First-principles data

RbKP3 (Fmmm) was studied in r2SCAN+rVV10, where its number of electrons in occupied 4p states per Rb atom equals 6.0, its occupied Rb 4p band center relative to the valence band maximum equals -12.18 eV, its number of electrons in occupied 3p states per K atom equals 6.0, its occupied K 3p band center relative to the valence band maximum equals -14.69 eV, its number of electrons in occupied 3p states per P atom equals 3.8 and its occupied P 3p band center relative to the valence band maximum equals -3.55 eV.

Within r2SCAN+U, Ca2CrRuO6 (P21/c) is found to have a number of electrons in occupied 3d states per Cr atom of 4.1, an occupied Cr 3d band center relative to the valence band maximum of -2.62 eV, a number of electrons in occupied 4d states per Ru atom of 5.6, an occupied Ru 4d band center relative to the valence band maximum of -4.48 eV, a number of electrons in occupied 2p states per O atom of 5.1 and an occupied O 2p band center relative to the valence band maximum of -3.28 eV.

Within DFT (r2SCAN), orthorhombic In<sub>4</sub>PdCa (Cmcm, No. 63) is found to have a number of electrons in occupied 4d states per Pd atom of 9.3, a centroid of the occupied Pd 4d PDOS (E<sub>F</sub> = 0) of -3.40 eV, a number of electrons in occupied 5s states per In atom of 1.2, a centroid of the occupied In 5s PDOS (E<sub>F</sub> = 0) of -5.46 eV, a number of electrons in occupied 5p states per In atom of 2.2 and a centroid of the occupied In 5p PDOS (E<sub>F</sub> = 0) of -2.96 eV.

Within DFT (r2SCAN), orthorhombic Ga<sub>3</sub>CuLa<sub>2</sub> (Pmm2, No. 25) is found to have a number of electrons in occupied 4s states per Ga atom of 1.1, a centroid of the occupied Ga 4s PDOS (E<sub>F</sub> = 0) of -6.28 eV, a number of electrons in occupied 4p states per Ga atom of 2.3 and a centroid of the occupied Ga 4p PDOS (E<sub>F</sub> = 0) of -1.91 eV.

trigonal InMgYCl<sub>6</sub> (P-31c, No. 163) was studied in r2SCAN+rVV10, where its number of electrons in occupied 4d states per Y atom equals 1.6, its number of electrons in occupied 5s states per In atom equals 2.0, its occupied In 5s band center relative to the valence band maximum equals -1.75 eV, its number of electrons in occupied 5p states per In atom equals 0.7, its number of electrons in occupied 3p states per Cl atom equals 5.5 and its occupied Cl 3p band center relative to the valence band maximum equals -2.90 eV.

Within DFT (r2SCAN), zinc blende ZnSe is found to have a number of electrons in occupied 3d states per Zn atom of 10, an occupied Zn 3d band center relative to the valence band maximum of -6.40 eV, a number of electrons in occupied 4p states per Se atom of 5.2 and an occupied Se 4p band center relative to the valence band maximum of -2.48 eV.

Li2TlBi3S6 (C2/m) was studied in DFT (r2SCAN), where its number of electrons in occupied 6s states per Tl atom equals 1.9, its occupied Tl 6s band center relative to the valence band maximum equals -4.51 eV, its number of electrons in occupied 6p states per Tl atom equals 1.1, its number of electrons in occupied 6s states per Bi atom equals 1.9, its occupied Bi 6s band center relative to the valence band maximum equals -10.46 eV and its number of electrons in occupied 6p states per Bi atom equals 2.2.

rhombohedral Al<sub>2</sub>InCsBr<sub>8</sub> (R-3, No. 148) was studied in r2SCAN+rVV10, where its number of electrons in occupied 5p states per Cs atom equals 6.0, its occupied Cs 5p band center relative to the valence band maximum equals -7.14 eV, its number of electrons in occupied 5s states per In atom equals 2.0, its occupied In 5s band center relative to the valence band maximum equals -1.90 eV, its number of electrons in occupied 5p states per In atom equals 0.7 and its number of electrons in occupied 3p states per Al atom equals 1.6.

monoclinic V<sub>2</sub>KBr<sub>6</sub> (C2/m, No. 12) was studied in r2SCAN+U+rVV10, where its number of electrons in occupied 3p states per K atom equals 6.0, its centroid of the occupied K 3p PDOS (E<sub>F</sub> = 0) equals -13.40 eV, its number of electrons in occupied 3d states per V atom equals 3.5, its centroid of the occupied V 3d PDOS (E<sub>F</sub> = 0) equals -1.76 eV, its number of electrons in occupied 4p states per Br atom equals 5.5 and its centroid of the occupied Br 4p PDOS (E<sub>F</sub> = 0) equals -3.04 eV.

cubic Cu<sub>3</sub>AsS<sub>4</sub> (P-43m, No. 215) was studied in DFT (r2SCAN), where its number of electrons in occupied 3d states per Cu atom equals 9.7, its centroid of the occupied Cu 3d PDOS (E<sub>F</sub> = 0) equals -2.39 eV, its number of electrons in occupied 4s states per As atom equals 1.6, its centroid of the occupied As 4s PDOS (E<sub>F</sub> = 0) equals -12.70 eV, its number of electrons in occupied 4p states per As atom equals 2.7 and its number of electrons in occupied 3p states per S atom equals 4.7.

Within DFT (r2SCAN), cubic Pb<sub>4</sub>P<sub>6</sub>N<sub>12</sub>S (I-43m, No. 217) is found to have a number of electrons in occupied 6s states per Pb atom of 2.0, an occupied Pb 6s band center relative to the valence band maximum of -5.95 eV, a number of electrons in occupied 6p states per Pb atom of 1.1, an occupied Pb 6p band center relative to the valence band maximum of -3.35 eV, a number of electrons in occupied 3p states per P atom of 1.4 and an occupied P 3p band center relative to the valence band maximum of -7.65 eV.

tetragonal Sr<sub>11</sub>Ge<sub>4</sub>N<sub>6</sub> (P4/nbm, No. 125) was studied in DFT (r2SCAN), where its number of electrons in occupied 4s states per Ge atom equals 1.6, its occupied Ge 4s band center relative to the valence band maximum equals -7.28 eV, its number of electrons in occupied 4p states per Ge atom equals 3.2, its occupied Ge 4p band center relative to the valence band maximum equals -1.50 eV, its number of electrons in occupied 2p states per N atom equals 4.6 and its occupied N 2p band center relative to the valence band maximum equals -2.38 eV.